MgSSeZn (P3m1), (112̄0) surface plane, d_slab = 10.1 Å by PBE => surface energy 0.41 J/m2
ordered Zr₀.₅Ti₀.₅Ge (Amm2), (010) surface plane, d_slab = 3.9 Å by PBE => surface energy 1.60 J/m2
O₄TiV (I4̄m2), (100) surface plane, d_slab = 5.7 Å by PBEsol (remark: doubtful: it includes the strain energy of another functional's geometry) => surface energy 0.71 J/m2
AsIn₃Sb₂ (Imm2), (100) surface plane, d_slab = 6.9 Å by PBEsol+D3 (remark: doubtful: it includes the strain energy of another functional's geometry) => surface energy 0.64 J/m2
HfO₄Si (Cmmm), (010) surface plane, d_slab = 9.8 Å by PBE => surface energy 1.34 J/m2
hexagonal B₂Ti, (112̄0) surface plane, d_slab = 7.5 Å by SevenNet-0 (machine-learned potential) => surface energy 3.34 J/m2
Pb₄Se₅Sn (I4/mmm), (100) surface plane, d_slab = 4.3 Å by PET-OMat-S (machine-learned potential) => surface energy 0.17 J/m2
Pt2Bi3Sb (R-3), (0001) surface, 4.0 Å film by PBEsol => surface energy 0.47 J/m2
B2 AgSc, (110) surface plane, d_slab = 9.6 Å by PBEsol => surface energy 1.29 J/m2
CuTa₃ (Pm3̄m), (111) surface plane, d_slab = 7.0 Å by ADP (force field) => surface energy 2.14 J/m2
W (Pm-3n), (111) surface, 6.9 Å film by PBE (remark: doubtful: it includes the strain energy of another functional's geometry) => surface energy 3.58 J/m2; vs experimental value: W (Im-3m): mean surface energy = 2.9 J/m² (crystal-vapor)
Zr2CSe (R-3m), (11-20) surface, 5.2 Å film by PET-MAD-S 1.6 (machine-learned potential) => surface energy 2.01 J/m2
FeCoPd (I4mm), (110) surface, 7.8 Å film by PBEsol => surface energy 2.24 J/m2
CrF3 (R-3c), (10-10) surface, 5.7 Å film by PBEsol => surface energy 1.12 J/m2
theta-Al₂O₃, (100) surface plane, d_slab = 17.4 Å by r2SCAN => surface energy 0.80 J/m2; vs experimental value: Al2O3 (phase not stated): mean surface energy = 0.905 J/m² (face)
ordered Ga₀.₆Al₀.₄Sb (R3m), (112̄0) surface plane, d_slab = 4.4 Å by PBE => surface energy 0.39 J/m2